Calculated properties

compound	space group	case	theory	remark	result
amorphous InGaZnO4 generated with a cooling rate of 3 K/ps	-	Zn atom (bonded to 3 O at 1.88 to 1.95 Å), non-defective cell, melt-quench realization 6	r2SCAN meta-GGA	such values missed their lab check; a learned potential made the glass	⁶⁷Zn quadrupole coupling constant (C_Q) 53.6 MHz; electric field gradient asymmetry parameter 0.19
cubic Y2O3	Ia-3	vanadium (V, which isn't a vacancy) on Y's site, on the Y site with 6 O neighbours at a mean 2.28 Å, net spin 1 μB at charge +1 and 2 μB at charge 0	HSE06 hybrid DFT	a real capture probably passes through an excited state; the host also self-traps holes; such barriers missed their lab check, and real ones can be far lower	Eb (Marcus), hole capture, q = 0 0.39 eV
ruthenium metal	P6_3/mmc	adsorbed Br* on the (0001) facet, hcp-hollow Br midway across the terrace with 3 bonds to terrace Ru, line density 1 Br per 8.1 Å of step, close-packed B step (triangular riser), non-reconstructed (01-19) vicinal face, A-B step alternation, 10.5 Å mean terrace width	GGA-PBEsol	converged only to about 0.04 eV	change in work function (Φ − Φ_clean) -0.13 eV
free-standing wurtzite (P6_3mc) ZnO(10-10) slab with 6 cation layers	-	unpassivated slab, 2×1 in-plane supercell, 1 Mg in place of Zn per 34 Å², dopants in the outermost cation plane	r2SCAN on r2SCAN+rVV10 geometries	not checked against measurements	solution energy (taking up rock-salt MgO and giving off wurtzite ZnO) 0.206 eV per Mg; change in vacuum-level offset upon doping (face nearer the dopants minus far face) 0.00 eV
AlH(CH3)2_ad on the Al3Sc(111) facet terminated by both Al and Sc and already bearing N(CH3)2 at a surface density of 4.3 nm⁻²	-	1.16 nm² of surface per periodic cell	r2SCAN+rVV10//rev-vdW-DF2	the same calculation in rev-vdW-DF2 missed its lab check on clean surfaces; an adsorbed state may be short-lived; it binds differently on the clean surface	E_ads − E_ads(clean surface), positive if weaker 0.14 eV
amorphous phase of In-Ga-Zn-O with 3:2:1 cation stoichiometry	-	O atom (bonded to 2 In, 1 Ga and 1 Zn; 2.73 Å from the defect) at interstitial H (charge -1; as H on metal; nearest metals Zn at 1.8 Å, In at 1.9 Å, Ga at 2.6 Å, Ga at 3.0 Å and In at 3.0 Å)	LAK on r2SCAN geometries	such values missed their lab check; a learned potential made the glass; usually not the lowest form at this charge	¹⁷O QCC (C_Q) 2.62 MHz
the second intermediate in the aqueous cleavage of the Si-O bond of Si(OH)2F-OH by HF with HCl	-	3 further explicit waters, etchant at 1 mol/L, its parts already together, associative path; at this point: adduct	B3LYP-D4/C-PCM	-	Si–O distance to the leaving group 1.859 angstrom
tetragonal STO	I4/mcm	mercury replacing titanium (Hg_Ti), charge -1, spin 1/2, about C1 symmetry, nucleus: O with 1 Ti at 1.91 Å, 1 Hg at 2.09 Å and 4 Sr at 2.56 to 3.04 Å, 2.09 Å from the atom with the most spin, mean of 2 alike	HSE06 hybrid DFT	this charge is never the stable one; some of the distortion may be the host's own	site-projected net spin of p character (PAW sphere) 0.153 electrons
V_O defect in amorphous In-W-Zn oxide, In/W/Zn = 3/1/2	-	O coordination 3 In + 1 Zn, mean of 5 sites, Fermi level at EC, versus ½O2	HSE06 hybrid DFT	a learned potential made the glass; not checked against measurements; single trapped electrons weren't searched, and may be lower in hybrids	energy of formation for charge state +2 3.63 eV
1.3×10²¹ cm⁻³ Mn-doped SiC (polytype 4H, P63mc, Si-site dopant fraction 2.78%)	-	periodic array of neutral dopants, site beside 4 C (quasi-cubic), at the undoped r2SCAN lattice, site symmetry 3m	r2SCAN meta-GGA	not checked against measurements; another form is close in energy, and other methods may prefer it	avg. NN bond length at the Mn atom 1.965 angstrom; shortest Mn nearest-neighbor distance 1.963 angstrom; length of the longest bond between manganese and its nearest neighbours 1.965 angstrom; displacement Δr of Mn relative to the host lattice site 0.03 angstrom; total magnetic moment per dopant 3 μ_B; average first-nearest-neighbor (1NN) distance at the host site prior to substitution 1.885 angstrom
diamond-cubic germanium	Fd-3m	carbon-gallium pair (C_Ge–Ga_Ge), at the measured lattice, charge -1, C3v symmetry, local vibrational mode: the highest of 2, 2-fold degenerate	HSE06 hybrid DFT	-	ω_harm (64-site cell, 1 k-point) 555 1/cm
zinc-blende SiGe	F-43m	Ag on Si's site, an ordered alloy, net spin 1 μB at charge 0 and 2 μB at charge -1	r2SCAN + one-dimensional multiphonon theory with HSE06 coupling	the spin is unsure; the carrier changes its orbital on the way; such values missed their lab check badly, and real capture can be far faster	electron capture cross-section σn at 300 K via direct multiphonon emission, defect charge q = 0 before capture 3.4e-23 cm²
clean W(110) surface	-	Mg atom (bonded to 2 C, and to 4 W of the surface) of intact adsorbed MgCp2, adsorbed at an areal density of 0.88/nm²	RPBE ΔSCF on r2SCAN+rVV10 geometries	its lab check passed, but had no case like this; partly dissociated, with a bond stretched by over 18%; its calibration, in a metal, may not carry over	Mg 2p3/2 BE (vs. EF, one-point calibration to experiment) 49.77 eV
Ni2Al3	P-3m1	dissolved Ir, rich limits set by the pure elements or spontaneous vacancies, ignoring other compounds	PBEsol on r2SCAN geometries	the same calculation in r2SCAN missed its lab check	activation energy for Ni-vacancy-mediated diffusion at equilibrium under Ni-rich conditions, referenced to the most stable site 5.02 eV; equilibrium activation energy Q for diffusion via Ni vacancies in the Al-rich limit, measured from its lowest-energy site 3.46 eV
pristine (010) facet of β-phase Ga2O3	-	O atom (bonded to H and C, and to Ga of the surface; donating an H bond to O) of intact adsorbed iPrOH, adsorbed at an areal density of 0.73/nm²	r2SCAN+rVV10	the surface is metastable, as it has a lower form	length of the O–H bond 1.04 angstrom; length of the O–C bond 1.47 angstrom; d(O–Ga_surf) 1.94 angstrom; H-bond distance between its own H and the accepting O atom 1.50 angstrom; height along the surface normal, measured from the adsorbate-free slab's topmost heavy atom 1.3 angstrom
monoclinic ZrO2(-111) hydroxylated to 4.5 bridged OH groups/nm²	-	P atom (bonded to 3 H, and to Zr of the surface) of intact adsorbed PH3, adsorbed at an areal density of 0.75/nm²	HSE06 ΔSCF on r2SCAN+rVV10 geometries	not checked against measurements	P 2p3/2 XPS peak shift in binding energy, referenced to P with 3 bonded H neighbours in PH3 vapour -0.80 eV
ZB gallium(III) arsenide	-	iron replacing gallium (Fe_Ga), spin magnetic moments of 5 and 4 μB in charge states 0 and -1, respectively	DD-r2SCAN	such values missed their lab check	vertical PL energy, conduction band electron captured by the defect at q = 0 0.71 eV; vertical optical transition energy for electron ionization at q = -1 0.86 eV; Eem^vert (h⁺ capture, initial q = -1) 0.49 eV; E_abs for hole photoemission to the valence band from q = 0 (vertical) 0.64 eV
initially clean Al(100) after adsorption of 9.4 I atoms per nm²	-	reaction HI(g) → I(surface) + 1/2 H2(g), simulation cell with a 1.27 nm² cross-section parallel to the surface	RPBE//r2SCAN+rVV10	r2SCAN+rVV10 missed its lab check; a rebuilt layer, which a real surface needn't reach	mean energy change of the reaction on going from zero to this coverage -0.91 eV
fluorinated wurtzite ZnO(10-10), with 11.9 F per nm²	-	Br atom (bonded to 2 Zn of the surface; accepting an H bond from O) of reacted HBr (split into Br (on Zn) and H (on O)), coverage 0.75 per nm²	HSE06 ΔSCF on r2SCAN+rVV10 geometries	its lab check passed, but had no case like this; the surface is metastable, as it has a lower form; other products may be lower	Br 3d5/2 binding energy (referenced to the vacuum level of the adsorbate-free surface, calibrated to one measured line) 75.51 eV
A-lanthana	-	iron replacing lanthanum (Fe_La), spin magnetic moments of 7 and 6 μB in charge states +2 and +1, respectively	HSE06 hybrid DFT	the carrier changes its orbital on the way; one vibration describes it poorly; the host also self-traps holes; from an extrapolated curve; such barriers missed their lab check, and real ones can be far lower	classical barrier for hole capture at charge state +1 (configuration-coordinate diagram) 0.06 eV; Eb (Marcus), hole capture, q = +1 0.06 eV
free-standing rutile (P42/mnm) TiO2(001) slab with 10 cation layers	-	2×2 cell, 4 × (O → 2 F) on each face, 84 Å² cell	r2SCAN+rVV10	not checked against measurements	layer-averaged bond length for cation layer 1 (layer 1 outermost, both faces averaged) 1.841 angstrom; layer-averaged bond length for cation layer 2 (layer 1 outermost, both faces averaged) 1.918 angstrom; layer-averaged bond length for cation layer 3 (layer 1 outermost, both faces averaged) 1.942 angstrom; layer-averaged bond length for cation layer 4 (layer 1 outermost, both faces averaged) 1.948 angstrom; layer-averaged bond length for cation layer 5 (layer 1 outermost, both faces averaged) 1.950 angstrom
tantalum mononitride	P-62m	interstitial chromium atom (Cr_i)	optB86b-vdW on r2SCAN geometries	not checked against measurements; may not be converged with the cell's size	Cr defect formation energy (reference: elemental bulk Cr) 7.37 eV
amorphous phase of In-Ga-Zn-O with 2:3:1 cation stoichiometry	-	O atom (bonded to 2 In and 1 Ga; to 2 In and 2 Ga without the defect; 2.13 Å from the defect) at an O vacancy holding one H (charge +1; as H on metal; the missing O was bonded to 1 In, 1 Ga and 2 Zn; nearest metals Zn at 1.9 Å, Zn at 2.0 Å, Ga at 2.1 Å, In at 2.4 Å and In at 3.3 Å)	r2SCAN meta-GGA	such values missed their lab check; a learned potential made the glass; the sign means little, as η is near 1	¹⁷O QCC (C_Q) -3.90 MHz; electric field gradient asymmetry parameter 0.97
hafnon (hafnium orthosilicate)	-	copper replacing hafnium (Cu_Hf), charge -1, spin 1, about C2v symmetry, nucleus: Hf with 8 O at 2.12 to 2.29 Å, 3.45 Å from the atom with the most spin, mean of 2 alike	HSE06 hybrid DFT	-	spin density integrated over the atom's Voronoi cell 0.000 electrons
COOH adsorbed on Mo(321) precovered with 9.0 CO per nm²	-	1.11 nm² cell	r2SCAN+rVV10//rev-vdW-DF2	the same calculation in rev-vdW-DF2 missed its lab check on clean surfaces; the layer rearranges into a higher form than its reference, and a lower one may exist; the layer has a lower arrangement that the search missed; the search may have missed a lower arrangement of the layer	formation energy taking H2O(g), CH4(g) and H2(g) as reference states 1.01 eV; E_ads − E_ads(clean surface), positive if weaker 0.60 eV
amorphous phase of In-Ga-Zn-O with 1:1:2 cation stoichiometry	-	O atom (bonded to 1 Ga and 3 Zn at 1.85 to 2.15 Å), non-defective cell, melt-quench realization 8	r2SCAN meta-GGA	such values missed their lab check; a learned potential made the glass	¹⁷O QCC (C_Q) 2.67 MHz; electric field gradient asymmetry parameter 0.59
Al2O3 on (001)-oriented Si	-	O atom (bonded to 1 Si at 1.58 Å and 1 Al at 1.77 Å with an angle of 148°; 3.0 Å from the defect's centre; 0.2 Å into the amorphous Al2O3 from the interface) at a Si dangling bond (backed by two Si and one O) with P in place of the Si (charge -2; 0.5 Å into the Si from the interface) in a stack	r2SCAN ΔSCF on HSE06 geometries	atoms' shifts narrowly missed their lab check; one small model of the interface; includes a wider rearrangement of the stack; the defect has rebonded away from its first site	O 1s binding energy shift relative to the average inside the defect-free amorphous Al2O3 -2.43 eV
hydroxylated monoclinic HfO2 (-111) with terminal and bridging OH densities of 2.3 and 2.3 nm⁻²	-	one impact of a neutral 25 eV Ar atom, normal incidence, impact parameter 0.89 Å to O (1.8 Å below the top) and 1.97 Å to another O (1.3 Å below the top), slab at 0 K, depths below the host's highest atom, negative above it	r2SCAN molecular dynamics	the total energy wasn't well conserved; one trajectory, not a mean	kinetic energy of the projectile at t = 1.2 fs 25.04 eV; kinetic energy of the projectile at t = 7.1 fs 25.05 eV; kinetic energy of the projectile at t = 13 fs 24.86 eV; kinetic energy of the projectile at t = 18.9 fs 23.39 eV; kinetic energy of the projectile at t = 26.3 fs 15.04 eV; kinetic energy of the projectile at t = 33.4 fs 4.49 eV
the reaction TiCl4(g) + 3/2 NH3(g) → TiN(s) + 1/4 NHNH(g) + 4 HCl(g)	-	-	rev-vdW-DF2	this method missed its lab check, putting depositions too far uphill	ΔE_rxn (electronic) 2.63 eV; reaction free energy at 200 °C with each gas at 1 bar 1.30 eV; reaction free energy at 300 °C with each gas at 1 bar 1.10 eV; reaction free energy at 400 °C with each gas at 1 bar 0.90 eV
zirconium mononitride	Fm-3m	vacancy-mediated migration of hafnium, Zr-site species + V_Zr pair, chemical-potential range cut off by elemental precipitation or spontaneous vacancies, stability against other compounds not imposed	RPBE on r2SCAN geometries	the same calculation in r2SCAN missed its lab check; diffusion in real samples may be far faster	Ea for diffusion, equilibrium cv, Zr-rich 6.16 eV; Ea for diffusion, equilibrium cv, N-rich 4.19 eV
BPSG dielectric containing three boron and two phosphorus atoms per 14 silicon atoms (represented by Si28B6P4O75)	-	reaction B-O + CH3OH → B-OCH3 + H-O of one molecule with one B-O bond, single site chosen for a low-energy product: bond length 1.35 Å, B under attack bound to 3 O, departing O bound to 1 B and 1 Si with a bond angle of 155°	r2SCAN+rVV10	the glass is a bond-switching model; a higher saddle may lie on the way	ZPE correction to the TS energy (relative to the gas-phase molecule and the empty glass) -0.04 eV
Ru(CO)4 on Ru/Si-terminated RuSi(110) (CsCl type) with 5.1 Cl/nm² precoverage	-	0.97 nm² of surface per periodic cell	optB88-vdW//rev-vdW-DF2	the same calculation in rev-vdW-DF2 missed its lab check on clean surfaces; the layer rearranges into a higher form than its reference, and a lower one may exist	adsorption energy E_ads (negative = bound) -3.20 eV